First-principles data

reaction Rh(EtCp)(cod)* + O* → Rh(EtCp)* + cyclo[CH(O)CH2CH2CHCHCH2CH2CH]* on Rh(211), cod: 1,5-cyclooctadiene by optB88-vdW//rev-vdW-DF2 (remark: the same calculation in rev-vdW-DF2 missed its lab check; an adsorbate's ring lies on the surface, and has nearly left its metal; the barrier may be far too high, as the path may not begin at the reactant's lowest pose; only an estimate, as no saddle converged) → ΔE‡ from the separately adsorbed reactants 2.11 eV
reaction AlF* + H* → Al* + HF* on Al-terminated D023-ZrAl3(110) by optB88-vdW//rev-vdW-DF2 (remark: the same calculation in rev-vdW-DF2 missed its lab check; a lower path, on which other bonds change too, may exist) → ΔE‡ from the separately adsorbed reactants 2.16 eV
the reaction Ir(MeCp)(cod)* + O* → Ir(cyclo[CCH2CH2CHCHCH2CH2CH])(MeCp)* + OH* on Ir(111) precovered with 5.0 O per nm², 1.61 nm² cell, cod: 1,5-cyclooctadiene by rev-vdW-DF2 (remark: this method missed its lab check on clean surfaces' barriers) → ΔE‡ from the separately adsorbed reactants 1.09 eV
Zn(C<sub>2</sub>H<sub>5</sub>)* + WOF<sub>4</sub>* → Zn(C<sub>2</sub>H<sub>5</sub>)F* + WOF<sub>3</sub>* on W(110) by rev-vdW-DF2 (remark: this method missed its lab check; a lower path, on which other bonds change too, may exist; only an estimate, as no saddle converged) → ΔE‡ from the separately adsorbed reactants 1.16 eV